With AMSET in r2SCAN with spin-orbit coupling, we obtain for 3R-ZrCl2 (space group R3m) (temperature: 600, carriers: holes, doping: 20) a mobility of holes at 600 K by AMSET of 104 cm²/(V s), a Seebeck coefficient with 10²⁰ holes per cm³ at 600 K by AMSET of 299 μV/K and a peak power factor with holes at 600 K by AMSET of 60.3 μW/(cm K²).
With AMSET in r2SCAN with spin-orbit coupling, we obtain for BaMg2Sb2 (space group P-3m1) (temperature: 600, carriers: holes, doping: 19) a mobility of holes at 600 K by AMSET of 25 cm²/(V s) and a Seebeck coefficient with 10¹⁹ holes per cm³ at 600 K by AMSET of 344 μV/K.